Simulation summary

## CoNa6Cl8 (R-3m)
r2SCAN+U results
magnetic moment: 0.0 μB/atom

## FePdOTe (P4/nmm)
r2SCAN results
magnetic moment: 0.0 μB/atom